{"compound": "orthorhombic lead titanate", "space_group": "#38", "method": "RPA on RPBE's orbitals, for r2SCAN+rVV10's lowest face", "surface formation energy calculated within the random-phase approximation (RPA) [J/m^2]": 1.05}
{"compound": "cubic PbSc₃C", "space_group": "#221", "method": "RPA on RPBE's orbitals, for r2SCAN+rVV10's lowest face", "surface formation energy calculated within the random-phase approximation (RPA) [J/m^2]": 1.43}
{"compound": "orthorhombic tantalum monoboride", "space_group": "#63", "method": "RPA on RPBE's orbitals, for r2SCAN+rVV10's lowest face", "surface formation energy calculated within the random-phase approximation (RPA) [J/m^2]": 3.62}
{"compound": "ilmenite CdTiO3", "space_group": "R-3", "method": "RPA on RPBE's orbitals, for r2SCAN+rVV10's lowest face", "surface formation energy calculated within the random-phase approximation (RPA) [J/m^2]": 0.88}